Within HSE06 on r2SCAN+rVV10 geometries, polar orthorhombic (Pca21) Hf0.5Zr0.5O2 with Gd on 3.12% of the cation sites, Ga on 3.12% of the cation sites and compensating vacancies on 1.56% of the O sites (stress-free, one quasi-random Hf15Zr15GdGaO63 cell) (remark: not checked against measurements; 4f levels left out) is found to have a calculated electronic band gap (counting any defect levels) of 5.1 eV.
Within DFT (PBEsol), an isolated Rh adatom at a close-packed step edge of Ta(110) (remark: the same calculation in r2SCAN+rVV10 missed its lab check on barriers) is found to have a migration barrier on the upper terrace, by hopping of 0.629 eV, an Ed for hopping along the lower side of the step edge of 0.574 eV, a step-edge crossing barrier for a downward hop, referenced to the adatom at the upper edge of 1.578 eV, an additional step-edge barrier for hopping down, taken as descent saddle energy minus terrace saddle energy of 0.993 eV, a step-descent barrier by exchange, from the upper step edge of 0.874 eV and an EES (exchange), descent saddle relative to terrace saddle of 0.289 eV.
Within rev-vdW-DF2, P in place of one Si atom in the top plane of the Si-terminated IrSi(011) surface (axes b < a < c) is found to have a height h of P above the top atoms of the bare surface of 0.14 Å, an off-site displacement of P of 0.17 Å, a closest phosphorus–iridium contact distance of 2.37 Å, a closest phosphorus–silicon contact distance of 2.64 Å, a Bader effective charge of P of 0.06 e and a maximum atomic displacement d_max in the host of 0.16 Å.
Within transition-state theory on rev-vdW-DF2//r2SCAN+rVV10, MoOCl4 adsorbed on native copper oxide modeled as Cu2O(100) with 5.6 bridging OH nm⁻² (supercell area of 1.43 nm²) (remark: not checked against measurements; an electron probably moves on adsorption) is found to have an activation energy for molecular desorption from the Arrhenius equation at 250 °C of 1.97 eV, a decadic logarithm of the molecular desorption rate constant in s⁻¹ at 150 °C of -6.4, a decadic logarithm of the molecular desorption rate constant in s⁻¹ at 250 °C of -1.9, a decadic logarithm of the molecular desorption rate constant in s⁻¹ at 350 °C of 1.1 and a decadic logarithm of the molecular desorption rate constant in s⁻¹ at 450 °C of 3.3.
Within ωB97M-V/SMD//B3LYP-D4, the aqueous cleavage of the Sn-O bond of Sn(OH)3-OZn(OH)(H2O)2 (a cluster model of an oxide of In, Ga, Zn or Sn, such as IGZO or ITO) by F⁻ (3 added explicit waters, c(etchant) = 1 mol/L, via initial addition of the new group to the metal) (remark: this method missed its lab check; the metal has fewer neighbors than in many solids, so may react far more easily than its film; the metal may hold too few waters; ωB97M-V's barriers on metals are below measured ones; forms with a further bridge, which can be much lower, were left out) is found to have a gas-phase electronic contribution to the activation free energy at 25 °C of 52.3 kJ/mol, a ΔΔG‡_solv (continuum model, 25 °C) of 10.9 kJ/mol, a ZPE correction to the activation free energy at 25 °C of -4.2 kJ/mol, a thermal enthalpy component of the free energy barrier at 25 °C of 0.4 kJ/mol and a −TΔS‡ at 25 °C of -2.8 kJ/mol.
a bilayer of GaSe-type In2SSe (Se-In-In-S from the bottom) on InSe in AbbA AbbA stacking (stacking sequence read from the bottom up, capital letters denote anions, lattice-matched by strain) was studied in r2SCAN+rVV10 (remark: not checked against measurements), where its E − E(AbbA BccB) equals 81.85 meV per unit cell, its interlayer separation measured between the facing planes of atoms equals 3.871 Å and its dipole potential step (upper vacuum relative to lower vacuum) equals -174.2 mV.
Within RPBE//rev-vdW-DF2, the (210) facet of Mo3Al in Pm-3n (outer planes as cut: Al/Mo/AlMo4/Mo at depths of 0.0/0.6/1.1/1.7 Å) (remark: not checked against measurements) is found to have a specific surface energy (at mid-range chemical potentials) of 2.5 J m-2.
Within ωB97M-V//r2SCAN+rVV10, pyrrole adsorbed on bare α-Al2O3(0001) (coverage 0.73 per nm², intact) is found to have a ΔE_ads (negative means binding) of -1.42 eV.
oxygen vacancy in Pt(111)/a-Al2O3/Pt(111) stack (distance to the outermost electrode plane 5.6 Å, interface 1, in am-Al2O3, coordination 4 Al, sheet density 9.9×10¹³ cm⁻²) was studied in hybrid DFT (HSE06) (remark: one site in one model; the defect moves or rebonds away from this site; only metastable here; run without spin), where its charge state of the defect when the electrode sets the Fermi level equals 2 e, its number of electrons transferred from the defect to the electrode (Bader) equals 1.07 and its d_min(Al–Al) across the vacancy equals 2.90 Å.
Within r2SCAN on PBEsol geometries, Pt on Mo's site at the 1/2⟨111⟩ edge dislocation in Mo in Im-3m (Burgers vector 1/2⟨111⟩, line along ⟨112⟩, glide plane (110), one defect per 7.7 Å of line) (remark: this method missed its lab check in other metals) is found to have a defect–dislocation interaction energy, with attraction counted as positive of 1.11 eV.
An O atom (in C6H17HfN2O; bonded to H and Hf, and to Hf of the surface) of the adsorbed product of the step O-Hf(NEtMe)3* + H2O → O-Hf(NEtMe)2(OH)* + HNEtMe (earlier: Hf(NEtMe)4 binds at O-H and loses NEtMe as HNEtMe) on hydroxylated monoclinic HfO2(001), with 7.6 bridging OH per nm² (coverage 0.95 per nm²) was studied in r2SCAN on r2SCAN+rVV10 geometries (remark: the product may have lower forms), where its Q_Bader of O (ground state) equals -1.31 e, its Bader charge on core-ionised O, counting the hole's positive charge equals -0.82 e and its adsorbate's uptake of Bader electrons in response to core ionisation (overstates the charge transfer) equals 0.19.
Within LAK on r2SCAN geometries, an O atom (bonded to 1 Ga and 2 Zn; to 1 In, 1 Ga and 2 Zn without the defect; 3.49 Å from the defect) at interstitial H (charge -1; as H on metal; nearest metals Zn at 1.7 Å, Ga at 1.7 Å, Ga at 3.1 Å, In at 3.4 Å and In at 3.4 Å) in a-InGaZnO4 (remark: such values missed their lab check; a learned potential made the glass; usually not the lowest form at this charge; includes a lasting rearrangement of the glass; the sign means little, as η is near 1) is found to have an oxygen-17 quadrupolar coupling C_Q of -2.64 MHz.
Within r2SCAN with a full core hole, an O atom (of a hydroxyl; neighbours Zn at 1.94 Å (which has 4 O), Zn at 2.03 Å (5 O), Zn at 2.07 Å (4 O); H at 1.020 Å; 1.02 Å from the defect) at interstitial H (charge +1; as a hydroxyl; nearest metals Zn at 2.2 Å, Zn at 2.4 Å, Zn at 2.4 Å, Ga at 2.6 Å and Zn at 2.8 Å) in amorphous In-Ga-Zn oxide (In:Ga:Zn = 1:3:6) (remark: such values missed their lab check; a learned potential made the glass; includes a lasting rearrangement of the glass) is found to have an O K-edge absorption onset shift relative to the same atom without the defect of 2.11 eV and a shift in the center of gravity of the O K-edge absorption relative to the same atom without the defect of 1.04 eV.
Within r2SCAN molecular dynamics, one impact of a neutral 15 eV He atom on bare W(100) slab (incident along the normal, on a line that passes 1.87 Å from W at the top and 1.94 Å from W at the top, slab at 0 K) (remark: not checked against measurements; one trajectory, not a mean) is found to have a KE of reflected He of 13.78 eV, a kinetic energy of reflected helium normalised to its impact energy (E/E0) of 91.9 %, an off-normal exit angle of the reflected He projectile of 18 ° and a total scattering angle of reflected He with respect to the incident beam direction of 162 °.
Within r2SCAN-D4/SMD//B3LYP-D4 with no outer waters, the reaction [Ga(C3H4N2)(H2O)5]³⁺ + C3H4N2 ⇌ [Ga(C3H4N2)2(H2O)4]³⁺ + H2O in aqueous solution (ligand, in any protonation state: pyrazole) (remark: the same calculation in ωB97M-V/SMD missed its lab check; the method's mean absolute error on like measurements is 8.8 log units) is found to have a log10 of the association constant at 25 °C of 2.9.
aluminum-doped Si3Ge (P-4m2) with [Al_Si] = 1.5×10²¹ cm⁻³ (4.17% of that sublattice) (ordered alloy, periodic array of neutral dopants, site beside 2 Si and 2 Ge, at the undoped r2SCAN lattice, site symmetry mm2, no spin-orbit coupling) was studied in LAK on r2SCAN geometries (remark: not checked against measurements; another form is close in energy, and other methods may prefer it), where its v_doped/v_undoped (band velocity at the Fermi surface, supercell folding corrected) equals 0.98, its unfolded-band spectral weight at kF equals 78 %, its Al character of the band at the Fermi surface equals 6.0 % and its percentage contribution of the replaced atom to the undoped band at the Fermi level equals 2.8 %.